Simulation summary

[r2SCAN] AuCu3-type YTl3 in Pm-3m: mean Fermi velocity = 7.101 10⁵ m/s, shear modulus (Hill average) = 18.30 GPa, Young's modulus (Hill average) = 49.48 GPa, elastic constant C11 = 75.14 GPa, elastic constant C12 = 46.06 GPa, elastic constant C44 = 21.34 GPa
[PBEsol] Hf2ZrNiSi4 in Pm: volume = 15.9 Å³/atom
[LDA] tetragonal RbNaPb2Cl6 in P4/mmm, at 3 GPa: volume = 30.3 Å³/atom
[r2SCAN] Zr2NbO6 in P-3m1 (remark: doubtful: it includes the strain energy of another functional's geometry): formation energy = -3.34 eV/atom